Relaxed structures from a DFT study of these cases, among others:
- the reaction 1/2 I2(g) → I(surface) on initially bare TiN(100), after adsorbing 1.4 I per nm²
- the reaction I(g) → I(surface) on initially bare TiN(100), after adsorbing 1.4 I per nm²
- the reaction HI(g) → I(surface) + 1/2 H2(g) on initially bare TiN(100), after adsorbing 1.4 I per nm²
- the removal of one surface atom as TiI(g) on initially bare TiN(100), after adsorbing 1.4 I per nm²
- the removal of one surface atom as Ti(g) on bare TiN(100)
- the reaction 1/2 I2(g) → I(surface) on initially bare TiN(100), after adsorbing 2.8 I per nm²
- the reaction I(g) → I(surface) on initially bare TiN(100), after adsorbing 2.8 I per nm²
- the reaction HI(g) → I(surface) + 1/2 H2(g) on initially bare TiN(100), after adsorbing 2.8 I per nm²

They can include metastable forms and reference structures, such as a clean host or a free molecule. Learned potentials proposed many of the starting structures, and made any amorphous part.

The surface at one coverage (IN32Ti32), relaxed in r2SCAN+rVV10 with the first 32 atoms held:
65
Lattice="8.4487 0 0 0 8.4487 0 0 0 26" pbc="T T F"
N 0 0 2
Ti 2.112 0 2
N 4.224 0 2
Ti 6.337 0 2
Ti 0 2.112 2
N 2.112 2.112 2
Ti 4.224 2.112 2
N 6.337 2.112 2
N 0 4.224 2
Ti 2.112 4.224 2
N 4.224 4.224 2
Ti 6.337 4.224 2
Ti 0 6.337 2
N 2.112 6.337 2
Ti 4.224 6.337 2
N 6.337 6.337 2
Ti 0 0 4.112
N 2.112 0 4.112
Ti 4.224 0 4.112
N 6.337 0 4.112
N 0 2.112 4.112
Ti 2.112 2.112 4.112
N 4.224 2.112 4.112
Ti 6.337 2.112 4.112
Ti 0 4.224 4.112
N 2.112 4.224 4.112
Ti 4.224 4.224 4.112
N 6.337 4.224 4.112
N 0 6.337 4.112
Ti 2.112 6.337 4.112
N 4.224 6.337 4.112
Ti 6.337 6.337 4.112
N 0 0 6.242
Ti 2.139 0 6.215
Ti 6.31 0 6.215
Ti 0 2.114 6.22
N 2.112 2.112 6.244
Ti 4.224 2.085 6.215
N 6.336 2.112 6.244
N 0 4.225 6.241
Ti 2.111 4.225 6.22
N 4.224 4.224 6.242
Ti 6.338 4.225 6.22
Ti 0 6.335 6.22
N 2.112 6.337 6.244
N 6.337 6.337 6.244
Ti 4.224 6.364 6.215
N 4.224 0 6.259
Ti 0 0.001 8.227
Ti 2.116 2.109 8.241
Ti 6.332 2.108 8.241
Ti 0 4.224 8.237
Ti 4.225 4.225 8.227
Ti 2.116 6.34 8.241
Ti 6.333 6.341 8.241
N 2.096 0 8.328
N 6.353 0 8.327
N 4.224 2.129 8.328
N 4.224 6.321 8.328
Ti 4.224 0 8.404
N 0 2.11 8.377
N 2.114 4.225 8.377
N 6.334 4.225 8.377
N 0 6.339 8.377
I 4.229 8.442 11.172

The surface at one coverage (I2N32Ti32), relaxed in r2SCAN+rVV10 with the first 32 atoms held:
66
Lattice="8.4487 0 0 0 8.4487 0 0 0 26" pbc="T T F"
N 0 0 2
Ti 2.112 0 2
N 4.224 0 2
Ti 6.337 0 2
Ti 0 2.112 2
N 2.112 2.112 2
Ti 4.224 2.112 2
N 6.337 2.112 2
N 0 4.224 2
Ti 2.112 4.224 2
N 4.224 4.224 2
Ti 6.337 4.224 2
Ti 0 6.337 2
N 2.112 6.337 2
Ti 4.224 6.337 2
N 6.337 6.337 2
Ti 0 0 4.112
N 2.112 0 4.112
Ti 4.224 0 4.112
N 6.337 0 4.112
N 0 2.112 4.112
Ti 2.112 2.112 4.112
N 4.224 2.112 4.112
Ti 6.337 2.112 4.112
Ti 0 4.224 4.112
N 2.112 4.224 4.112
Ti 4.224 4.224 4.112
N 6.337 4.224 4.112
N 0 6.337 4.112
Ti 2.112 6.337 4.112
N 4.224 6.337 4.112
Ti 6.337 6.337 4.112
N 0 0 6.246
Ti 2.142 0 6.219
Ti 6.307 0 6.217
Ti 0 2.142 6.219
N 2.112 2.112 6.247
Ti 4.224 2.083 6.217
N 6.337 2.112 6.247
Ti 2.083 4.224 6.218
N 4.224 4.225 6.247
Ti 6.366 4.224 6.218
Ti 0 6.307 6.216
N 2.112 6.336 6.247
N 6.336 6.336 6.247
Ti 4.224 6.366 6.219
N 4.224 0 6.264
N 0 4.224 6.264
Ti 0 0 8.221
Ti 4.224 4.224 8.221
N 2.094 -0.001 8.33
N 6.355 0 8.325
N 0 2.095 8.33
Ti 2.113 2.112 8.251
N 4.224 2.131 8.322
Ti 6.336 2.111 8.251
N 2.131 4.224 8.327
N 6.318 4.224 8.328
Ti 2.111 6.336 8.251
N 4.224 6.319 8.333
Ti 6.337 6.337 8.251
N 0 6.356 8.324
Ti 4.225 0.001 8.441
Ti 0 4.225 8.441
I 4.25 0.059 11.154
I 0.009 4.262 11.153

The surface at one coverage (I4N32Ti32), relaxed in r2SCAN+rVV10 with the first 32 atoms held:
68
Lattice="8.4487 0 0 0 8.4487 0 0 0 26" pbc="T T F"
N 0 0 2
Ti 2.112 0 2
N 4.224 0 2
Ti 6.337 0 2
Ti 0 2.112 2
N 2.112 2.112 2
Ti 4.224 2.112 2
N 6.337 2.112 2
N 0 4.224 2
Ti 2.112 4.224 2
N 4.224 4.224 2
Ti 6.337 4.224 2
Ti 0 6.337 2
N 2.112 6.337 2
Ti 4.224 6.337 2
N 6.337 6.337 2
Ti 0 0 4.112
N 2.112 0 4.112
Ti 4.224 0 4.112
N 6.337 0 4.112
N 0 2.112 4.112
Ti 2.112 2.112 4.112
N 4.224 2.112 4.112
Ti 6.337 2.112 4.112
Ti 0 4.224 4.112
N 2.112 4.224 4.112
Ti 4.224 4.224 4.112
N 6.337 4.224 4.112
N 0 6.337 4.112
Ti 2.112 6.337 4.112
N 4.224 6.337 4.112
Ti 6.337 6.337 4.112
Ti 2.112 0 6.218
Ti 6.337 0 6.218
Ti 0 2.112 6.218
Ti 4.224 2.112 6.218
Ti 2.112 4.224 6.218
Ti 6.337 4.224 6.218
Ti 0 6.337 6.218
Ti 4.224 6.337 6.218
N 0 0 6.25
N 4.224 0 6.25
N 2.112 2.112 6.258
N 6.337 2.112 6.258
N 0 4.224 6.25
N 4.224 4.224 6.25
N 2.112 6.337 6.258
N 6.337 6.337 6.258
Ti 0 0 8.249
Ti 4.224 0 8.249
Ti 0.001 4.224 8.249
Ti 4.224 4.224 8.249
N 2.112 0 8.294
N 6.337 0.001 8.294
N 0 2.112 8.294
N 4.224 2.112 8.294
N 2.112 4.224 8.294
N 6.337 4.225 8.294
N 0 6.337 8.294
N 4.225 6.337 8.294
Ti 2.112 2.112 8.474
Ti 6.337 2.112 8.474
Ti 2.112 6.337 8.474
Ti 6.336 6.336 8.474
I 2.113 2.112 11.116
I 6.335 2.117 11.116
I 2.116 6.339 11.116
I 6.337 6.341 11.116

The surface at one coverage (I6N32Ti32), relaxed in r2SCAN+rVV10 with the first 32 atoms held:
70
Lattice="8.4487 0 0 0 8.4487 0 0 0 26" pbc="T T F"
N 0 0 2
Ti 2.112 0 2
N 4.224 0 2
Ti 6.337 0 2
Ti 0 2.112 2
N 2.112 2.112 2
Ti 4.224 2.112 2
N 6.337 2.112 2
N 0 4.224 2
Ti 2.112 4.224 2
N 4.224 4.224 2
Ti 6.337 4.224 2
Ti 0 6.337 2
N 2.112 6.337 2
Ti 4.224 6.337 2
N 6.337 6.337 2
Ti 0 0 4.112
N 2.112 0 4.112
Ti 4.224 0 4.112
N 6.337 0 4.112
N 0 2.112 4.112
Ti 2.112 2.112 4.112
N 4.224 2.112 4.112
Ti 6.337 2.112 4.112
Ti 0 4.224 4.112
N 2.112 4.224 4.112
Ti 4.224 4.224 4.112
N 6.337 4.224 4.112
N 0 6.337 4.112
Ti 2.112 6.337 4.112
N 4.224 6.337 4.112
Ti 6.337 6.337 4.112
Ti 2.112 0 6.242
Ti 6.337 0 6.242
Ti 0.008 2.082 6.227
Ti 4.231 2.081 6.227
Ti 2.112 4.224 6.211
Ti 6.337 4.224 6.21
Ti 4.216 6.367 6.227
Ti 8.442 6.367 6.227
N 0 0 6.256
N 4.224 0 6.256
N 2.118 2.112 6.254
N 6.342 2.112 6.253
N 0 4.224 6.254
N 4.224 4.224 6.254
N 2.106 6.336 6.254
N 6.331 6.336 6.253
N 2.112 0 8.322
N 6.336 0 8.323
N 0.028 2.112 8.299
Ti 2.127 2.145 8.335
N 4.251 2.112 8.298
Ti 6.35 2.146 8.335
Ti 0 4.224 8.273
N 2.112 4.224 8.264
Ti 4.225 4.226 8.273
N 6.337 4.224 8.263
Ti 2.097 6.303 8.335
N 4.197 6.337 8.298
Ti 6.324 6.303 8.335
N 8.422 6.336 8.298
Ti -0.001 0.001 8.367
Ti 4.225 8.447 8.367
I 2.692 2.759 11.147
I 6.918 2.757 11.144
I 1.526 5.684 11.146
I 5.749 5.687 11.143
I 4.221 0 11.188
I 0 8.444 11.188

The surface at one coverage (I8N32Ti32), relaxed in r2SCAN+rVV10 with the first 32 atoms held:
72
Lattice="8.4487 0 0 0 8.4487 0 0 0 26" pbc="T T F"
N 0 0 2
Ti 2.112 0 2
N 4.224 0 2
Ti 6.337 0 2
Ti 0 2.112 2
N 2.112 2.112 2
Ti 4.224 2.112 2
N 6.337 2.112 2
N 0 4.224 2
Ti 2.112 4.224 2
N 4.224 4.224 2
Ti 6.337 4.224 2
Ti 0 6.337 2
N 2.112 6.337 2
Ti 4.224 6.337 2
N 6.337 6.337 2
Ti 0 0 4.112
N 2.112 0 4.112
Ti 4.224 0 4.112
N 6.337 0 4.112
N 0 2.112 4.112
Ti 2.112 2.112 4.112
N 4.224 2.112 4.112
Ti 6.337 2.112 4.112
Ti 0 4.224 4.112
N 2.112 4.224 4.112
Ti 4.224 4.224 4.112
N 6.337 4.224 4.112
N 0 6.337 4.112
Ti 2.112 6.337 4.112
N 4.224 6.337 4.112
Ti 6.337 6.337 4.112
N 2.117 2.114 6.232
N 6.335 2.103 6.152
Ti 2.136 4.207 6.232
Ti 6.324 4.161 6.233
Ti 0.001 6.371 6.239
Ti 4.217 6.36 6.248
Ti 2.104 0.024 6.266
N 4.221 0.004 6.269
N 8.444 0.001 6.266
Ti 6.336 0.053 6.287
Ti 4.259 2.094 6.289
Ti 8.417 2.076 6.269
N 0.003 4.223 6.258
N 4.231 4.224 6.277
N 2.111 6.34 6.266
N 6.335 6.336 6.255
N 0.105 2.129 8.238
Ti 8.381 4.168 8.238
N 6.371 4.288 8.184
N 6.315 8.324 8.231
N 2.102 0.011 8.316
N 4.119 2.13 8.277
N 2.118 4.232 8.27
Ti 4.327 4.159 8.332
N 4.216 6.347 8.3
N 8.429 6.318 8.321
Ti 4.279 0.065 8.384
Ti 8.354 0.079 8.437
Ti 2.117 6.319 8.379
Ti 6.33 6.315 8.372
Ti 2.104 2.174 8.51
I 7.969 0.15 11.045
I 5.639 4.957 11.019
I 4.584 0.242 11.127
I 1.951 2.615 11.125
I 1.952 6.073 11.141
Ti 4.086 6.56 13.044
I 3.54 4.317 14.223
I 6.339 7.101 14.205
I 2.491 8.169 14.318
